- gas-phase adduct of CuI with H₂O preceding oxidative addition to form CuH(OH)I, singlet state: PW6B95-D3(BJ)//ωB97X-D3(BJ) (remark: not checked against measurements) enthalpy at 298 K with respect to the infinitely separated reactants -91.1 kJ/mol
- OH-covered monoclinic HfO₂(-111) (2.3 terminal OH nm⁻², 2.3 bridging OH nm⁻²), band of the antisymmetric Hf-O stretch of O bonded to three Hf and Mo (one mode per cell) at the reacting site after the step O-MoO2Cl* + H2O → O-MoO2(OH)* + HCl (earlier: MoO2Cl2 binds at O-H and loses Cl as HCl), 1.3 nm² supercell: rev-vdW-DF2 (remark: such values missed their lab check in r2SCAN+rVV10; the product may have lower forms; less sure, as it couples to atoms that were held) harmonic vibrational wavenumber ν̃ 568 1/cm
- dried amorphous SiO2, with strained, exposed Si and 1.4 free OH per nm², reaction O-H* + AlMe3 → O-AlMe2* + CH4 (first ligand exchange), surface cell area 1.45 nm²: ωB97M-V//r2SCAN+rVV10 with a CCSD(T) cluster correction (remark: not checked against measurements; one patch of a glass that a learned potential made) binding energy before reaction (negative if bound) -1.06 eV, reaction energy ΔE, separated reactants → separated products -2.36 eV, reaction energy ΔE, separated reactants → adsorbed products (before desorption) -2.46 eV, product desorption energy 0.10 eV
- diamond(111), with one H on each top C atom, after replacing 13.7 H per nm² by F, reaction H(surface) + 1/2 F2(g) → F(surface) + 1/2 H2(g), surface unit cell of 0.88 nm²: r2SCAN+rVV10 (remark: this method missed its lab check on metals) integral reaction energy at this coverage, averaged from zero coverage -1.86 eV
- magnesium oxide (MgO), complex formed by a Sc substitutional on Mg and H at an interstitial site, charge 0, C3v symmetry, local vibrational mode: the 2nd highest of 2, 2-fold degenerate: r²SCAN fractional contribution of the defect's hydrogen atom to the kinetic energy of the mode 0.96
- O/Ru(0001) at θ = 1/4 ML, hcp hollow sites, (2×2), band of the bend of CH bonded to two C and Pt (mixed with the C-C stretch of CH bonded to two C and Pt; the 5th highest in wavenumber of 7 such; one mode per cell) at the reacting site after the step Pt(MeCp)Me3 → Pt(MeCp)Me2* + Me*, 1.0 nm² supercell: rev-vdW-DF2 (remark: not checked against measurements; the product may have lower forms) IR intensity per cell with the field normal to the surface 0.0 km/mol
- monoclinic zirconium dioxide, Tc substitutional on Zr, charge 0, spin 3/2, about C1 symmetry, nucleus: Zr with 7 O at 2.06 to 2.29 Å, 3.36 Å from the atom with the most spin: HSE06 (remark: hardly checked against measurements for such a metal; the isotropic part lacks core polarization) anisotropic component (A∥ − A_iso)/2 of the ⁹¹Zr hyperfine tensor -0.48 MHz
- ZrSiO4 [I41/amd], vacancy of Zr, charge -1, spin 1/2, about C1 symmetry, nucleus: Zr with 8 O at 1.98 to 2.38 Å, 2.38 Å from the atom with the most spin: DD-PBE0 on HSE06 geometries (remark: this charge is never the stable one; the state is in doubt) quadrupolar coupling constant of ⁹¹Zr -48.9 MHz, net spin within the atom's Voronoi cell -0.009 electrons
- aluminum nitride (AlN), complex formed by a Be substitutional on Al and a Ti substitutional on Al, +1 charge state, S = 1/2, symmetry close to Cs: r2SCAN on HSE06 geometries summed spin population Σρ(Al) 0.00 electrons, summed spin population Σρ(Be) 0.01 electrons, summed spin population Σρ(N) 0.99 electrons, summed spin population Σρ(Ti) 0.01 electrons
- amorphous Ga-Zn oxide (Ga:Zn = 1:1), O atom (neighbours Ga at 1.83 Å (which has 4 O), Zn at 1.89 Å (4 O), Ga at 1.90 Å (5 O)), defect-free, quenched sample 4, 1 eV broadening, energy scale calibrated to ZnO's measured peak: r2SCAN with half a core hole (remark: not checked against measurements; a learned potential made the glass) X-ray absorption cross-section σ at O K-edge peak 1 of 5 0.85 Mb, σ_peak (O K-edge, 2nd of 5 peaks) 0.83 Mb, O K-edge XAS peak height (absolute cross section, 3rd of 5 peaks) 1.19 Mb, photoabsorption cross-section σ at O K-edge peak 4 of 5 0.88 Mb, photoabsorption cross-section σ at O K-edge peak 5 of 5 0.58 Mb
- aqueous conversion of [Pt(SO4)2(H2O)2]²⁻ (square planar, singlet, ligand bound by 2 sulfuryl O) to [Pt(SO4)2]²⁻ (square planar, singlet, ligand bound by 4 sulfuryl O), balanced by liquid water; ligand, in any protonation state: sulfate: PBE0-D3(BJ)/SMD//B3LYP-D4 with no outer waters (remark: not checked against measurements) Gibbs energy change under standard-state conditions at 25 °C 9.7 kJ/mol
- dissociation of adsorbed HCN into adsorbed CH and adsorbed N on the Si-terminated (10-12) surface of NbSi₂ precovered with 2.0 N per nm², 1.53 nm² surface supercell: harmonic transition-state theory on optB88-vdW//rev-vdW-DF2 (remark: the same calculation in rev-vdW-DF2 missed its lab check on clean surfaces' barriers; the surface itself rearranges; the search may have missed a lower arrangement of the layer) log10 of the forward rate constant in s⁻¹ at 200 °C 3.0, log10 of the forward rate constant in s⁻¹ at 300 °C 4.7, log10 of the forward rate constant in s⁻¹ at 400 °C 6.0, log10 of the backward rate constant in site⁻¹ s⁻¹ at 300 °C and unit coverages -2.3
- Y on Hf's site near the interface of amorphous HfO2 on amorphous InGaZn4O7, 0.7 Å into the amorphous HfO2 from interface 1, at a site bonded to 5 O: HSE06 (remark: one site in one model) total spin moment in charge state -1 0.00 Bohr magnetons, shortest interatomic distance from the Y atom to a bonded neighbour, O, charge state -1 2.083 angstrom, IAO partial charge on Y (charge state -1) 1.15 e
- individual Pt atom on the (0001) surface of Mg: r2SCAN+rVV10 (remark: this method missed its lab check on metal adatoms; one such structure, met by chance) free-atom-referenced adsorption energy once the atom has entered or restructured the surface -7.455 eV
- β-Si3N4(0001) with 6.0 NH2 and 6.0 NH per nm², gain peak (mostly the N-H stretch of weakly hydrogen-bonded NH bonded to two Si) in the infrared difference spectrum (after less before, reacting groups only, field normal to the surface, 20 cm-1 line width) of the step N-H* + MoCl5 → N-MoCl4* + HCl, 1.5 nm² cell: r2SCAN+rVV10 (remark: not checked against measurements; other bonds also changed, which the equation doesn't show; the product may have lower forms) infrared intensity per cell of a single line as high as the gain peak 37 km/mol
- a-InGaZnO (In:Ga:Zn = 2:1:3), Zn atom (bonded to 4 O; to 3 O without the defect; 3.64 Å from the defect) at interstitial H (charge -1; as H on metal; nearest metals Zn at 1.6 Å, In at 1.9 Å, In at 3.1 Å, In at 3.3 Å and Zn at 3.5 Å): r²SCAN (remark: not checked against measurements; a learned potential made the glass; usually not the lowest form at this charge; without the cell's charged background, about 0.2 eV higher per unit of positive charge; with the core hole its sign may differ) initial-state Zn 1s binding energy relative to the average for zinc in the defect-free film 0.10 eV, Zn 1s BE shift (initial state only, same atom, defective minus pristine) -0.71 eV
- silicon (Si), substitutional Ba, q = +1, S = 1/2, Ba relaxed off-site, no electron-phonon scattering, defect density 1e20 cm⁻³: HSE06 (partly with r2SCAN force constants) + T-matrix and Boltzmann transport (remark: the same calculation in r2SCAN missed its lab check on dopants that give free carriers; leaves out scattering by the defect's spin or reorientation; from a small supercell, whose images affect the defect strongly; rough, as an atom is too loosely held to be harmonic) κ_lat at room temperature with the defects modeled as pure mass disorder 73.6 W/(m·K), κ_lat at room temperature with the defect modeled as a pure force-constant perturbation 42.5 W/(m·K)
- the first transition state in the aqueous cleavage of the Mo-O bond of MoO2(OH)-OMoO2OH (a cluster model of MoO3) by HCl, 3 further explicit waters, etchant at 1 mol/L, its parts already together, a path on which the metal first binds the new group; at this point: Mo-Cl forms: B3LYP-D4/C-PCM imaginary frequency (absolute value) 137 1/cm
- amorphous ternary oxide containing indium and gallium in a mole ratio of 3 to 1, O atom (bonded to 2 In and 1 Ga; 2.78 Å from the defect) at an O vacancy holding one H (charge +1; as H on metal; the missing O was bonded to 4 In; nearest metals In at 2.2 Å, In at 2.4 Å, In at 2.6 Å, In at 2.7 Å and Ga at 2.9 Å): HSE06 on r2SCAN geometries (remark: such values missed their lab check; a learned potential made the glass) C_Q (e²qQ/h) of ¹⁷O 4.64 MHz
- the aqueous cleavage of the Si-O bond of SiF3-OSiH3 (a cluster model of SiO2) by HF, 6 further explicit waters, etchant at 1 mol/L, associative path: ωB97M-V/SMD//B3LYP-D4 (remark: this method missed its lab check; rough, as its top isn't a saddle) ΔG‡ component at 25 °C from the electronic energy in vacuum -28.4 kJ/mol, continuum solvation contribution to ΔG‡ at 25 °C -0.6 kJ/mol, ZPE correction to the activation free energy at 25 °C 7.4 kJ/mol, thermal enthalpy component of the free energy barrier at 25 °C 1.1 kJ/mol, -TΔS term in the Gibbs free energy barrier at 25 °C 52.5 kJ/mol
- Ge(001)-(2×1), bare except at the reaction site, reaction SnH2* → Sn* + H2(g) (elimination from an adsorbed fragment; the group's H leaves with one of its own H atoms) bridging neighbouring atoms of two dimers in one row (Ge and Ge), surface cell area 2.56 nm²: transition-state theory on HSE06-D3(BJ)//r2SCAN+rVV10 (remark: not checked against measurements; a state with two lone dangling bonds may have a lower, spin-polarized form; the surface rearranged as it relaxed) lg(k/s⁻¹) at 300 °C 5.3, lg(k/s⁻¹) at 400 °C 6.4, lg(k/s⁻¹) at 500 °C 7.3
- NbAl3 [I4/mmm], P trapped at a vacancy of Al, the lowest of the inequivalent Al sites, P next to 8 Al and 4 Nb: r²SCAN (remark: not checked against measurements; includes the vacancy's move to another kind of site) E_b of interstitial P to the vacancy (no ZPE, E_b > 0 for attraction) 5.85 eV, vacancy trapping energy of interstitial phosphorus with zero-point correction (positive when trapping is favorable) 5.87 eV
- tungsten disulfide (WS₂), lattice W atom given an initial recoil energy, 2H polytype (6 S neighbours), 150-atom box at 0 K on the r2SCAN+rVV10 lattice, knock-on velocity parallel to [0.69 0.31 -1 -0.51], 31° from head-on at a bonded neighbour, clearing the S atom 2.1 Å ahead by 1.2 Å, single 17.2 eV knock-on run: r2SCAN molecular dynamics recoil atom displacement after 96.65 fs 2.39 angstrom, recoil atom displacement after 141.95 fs 2.76 angstrom, recoil atom displacement after 210.62 fs 3.05 angstrom, recoil atom displacement after 312.8 fs 3.25 angstrom, recoil atom displacement after 469.61 fs 3.09 angstrom, recoil atom displacement after 707.58 fs 3.16 angstrom
- the reactant complex of the gas-phase protolysis TaH3Cp2 + CH3C(O)OH → TaH3(CH3C(O)O)Cp + CpH, singlet: r2SCAN-D4//ωB97X-D3(BJ) (remark: not checked against measurements) enthalpy at 298 K with respect to the infinitely separated reactants -38.4 kJ/mol
- Cl–H bond cleavage (HCl* → Cl* + H*) on the N-covered (7.2 atoms/nm²) Si termination of tetragonal WSi₂(112), 1.24 nm² surface supercell: r2SCAN+rVV10//rev-vdW-DF2 (remark: the same calculation in rev-vdW-DF2 missed its lab check on clean surfaces' barriers; the saddle has no imaginary mode on a rigid slab; the surface itself rearranges) TS energy shift, covered minus clean surface, gas-referenced -0.08 eV
- Al(CH3CH(CH2)CH3)3 adsorbed on Al-terminated θ-CuAl2(001) precovered with 5.5 I per nm², 1.83 nm² surface supercell: rev-vdW-DF2 (remark: it may split as it lands; the search may have missed a lower arrangement of the layer) adsorption-induced work function change 0.18 eV, highest harmonic vibrational frequency of the adsorbate 3002 1/cm
- alpha-Al2O3 [R-3c], interstitial Cu, net spin 1 μB at charge 0 and 0 μB at charge -1, in a metastable form at charge -1: DD-r2SCAN (remark: one charge is never the lowest (negative U); one vibration describes it poorly; such values missed their lab check) Huang–Rhys factor for lattice relaxation after the charge-state change -1 → 0, evaluated in charge state 0 69, effective phonon energy ħΩ in charge state 0, along the 0/-1 configuration coordinate 22 meV, Huang–Rhys factor for lattice relaxation after the charge-state change 0 → -1, evaluated in charge state -1 56, effective phonon energy ħΩ in charge state -1, along the 0/-1 configuration coordinate 21 meV, emission FWHM at 0 K for hole capture in charge state -1 0.58 eV
- a-InGaZnO (In:Ga:Zn = 2:3:1), O atom (of a hydroxyl; neighbours In at 2.20 Å (which has 6 O), In at 2.22 Å (6 O); H at 0.974 Å; 0.97 Å from the defect) at interstitial H (charge +1; as a hydroxyl; nearest metals Ga at 2.6 Å, In at 2.7 Å, In at 2.7 Å, Zn at 3.2 Å and Ga at 3.2 Å): HSE06 on r2SCAN geometries (remark: such values missed their lab check; a learned potential made the glass; includes a lasting rearrangement of the glass; the sign means little, as η is near 1) C_Q (e²qQ/h) of ¹⁷O -5.90 MHz, η_Q 0.95
- Ir(acac)(CO)₂* = Ir(CO)₂* + acac* on Ir(211) (Al precoverage 4.4 nm⁻²), 1.82 nm² cell, acac: acetylacetonate: harmonic transition-state theory on r2SCAN+rVV10//rev-vdW-DF2 (remark: the same calculation in rev-vdW-DF2 missed its lab check on clean surfaces' barriers; an adsorbed state may be short-lived; no saddle, as the path falls straight to the products; may be too fast, as any rise to the separated fragments isn't counted) log10 of the forward rate constant in s⁻¹ at 200 °C 10.8, log10 of the forward rate constant in s⁻¹ at 300 °C 10.9, log10 of the forward rate constant in s⁻¹ at 400 °C 11.0
- 2H-WSe₂ (space group P63/mmc) with N replacing 1% of the Se atoms (3.2×10²⁰ cm⁻³), neutral dopants periodically arranged in the layered bulk, cell fixed to the undoped r2SCAN+rVV10 one, spin-orbit interaction omitted: TASK on r2SCAN+rVV10 geometries (remark: not checked against measurements; its carriers are neither clearly free nor bound) net magnetic moment per dopant 0.81 Bohr magnetons, on-site magnetic moment of nitrogen 0.13 Bohr magnetons, spin moment on the atoms adjacent to N 0.05 Bohr magnetons
- free-standing Hf₀.₅Zr₀.₅O₂ slab (parent phase: tetragonal P42/nmc, orientation: (101), cation layers: 6), indexed on a 3.6 × 3.6 × 5.2 Å cell, Hf and Zr in alternate planes, with 2 H2O taken up on each face, doped with 1 Ti for Hf per 45 Å² cell, dopants in the middle layers: one-shot HSE06 on r2SCAN+rVV10 orbitals and geometries (remark: not checked against measurements; the doped film is only metastable) solution energy relative to rutile TiO₂ and monoclinic HfO₂ 0.237 eV per Ti
- second transition state in the aqueous cleavage of the Si-H bond of SiF3-H by water (helped by H3PO4), 3 further explicit waters, etchant at 1 mol/L, associative path; at this point: Si-H breaks and H transfer: B3LYP-D4/C-PCM r(Si–H_leaving) 1.697 angstrom, imaginary frequency (absolute value) 656 1/cm